Simulation summary

Li2SiTeO6 (P-31c, No. 163) by r2SCAN+rVV10 => mean atomic volume 10 Å³/atom
Sr5La2Mn2O10 (Pm, No. 6) by r2SCAN+U => ΔEf -2.9 eV atom⁻¹